DFT results

The (331) surface of YScCu2 (space group Fm-3m) was studied in DFT (PBE), where its surface energy equals 1.25 J/m².
Within DFT (r2SCAN), the (103) surface plane of TbFe2Si2 (space group I4/mmm, tetragonal) (without spin polarization) is found to have a surface energy of 1.94 J/m².
Within DFT (r2SCAN), the (001) surface of BaPaOsIr (space group Pmmn) is found to have a surface energy of 0.17 J/m².
Within DFT (r2SCAN), the (001) surface of NaPtAs (space group I41md) is found to have a surface energy of 0.76 J/m².
Within r2SCAN+rVV10, the (10-11) surface plane of BaPdBiH (space group P3m1, trigonal) (same facet, different termination) is found to have a surface energy of 0.61 J/m².
The (310) surface of HfSiO4 (space group I41/amd) was studied in r2SCAN+rVV10, where its surface energy equals 1.62 J/m².
Within DFT (r2SCAN), the (0001) surface plane of Ti3As4Se2S4 (space group P-3m1, trigonal) is found to have a surface energy of 0.03 J/m².
Within DFT (PBE), the (111) surface plane of La3Bi (space group Pm-3m, cubic) is found to have a surface energy of 0.68 J/m².
The (210) surface of Sc3BeBi (space group Pm-3m) was studied in r2SCAN+rVV10, where its surface energy equals 1.40 J/m².
The (10-13) surface of CeSbH (space group P63/mmc) was studied in r2SCAN+rVV10, where its surface energy equals 1.16 J/m².
The (011) surface plane of LaPdGe (space group Imm2, orthorhombic) was studied in DFT (r2SCAN), where its surface energy equals 0.82 J/m².
The (001) surface plane of Ba5LaBi3 (space group Fmmm, orthorhombic) was studied in DFT (PBE), where its surface energy equals 0.28 J/m².
The (010) surface plane of CsSiN2H (space group Pca21, orthorhombic) was studied in r2SCAN+rVV10, where its surface energy equals 0.14 J/m².
Within DFT (PBE), the (0001) surface plane of BaLa4Y5 (space group P-6m2, hexagonal) is found to have a surface energy of 0.43 J/m².
The (331) surface of Pt2BeZn (space group Fm-3m) was studied in DFT (PBE), where its surface energy equals 1.27 J/m².
Within DFT (r2SCAN), the (10-1) surface of K7LiSc8Cl16F16 (space group C2) (remark: perhaps lowered by a distortion) is found to have a surface energy of 0.50 J/m².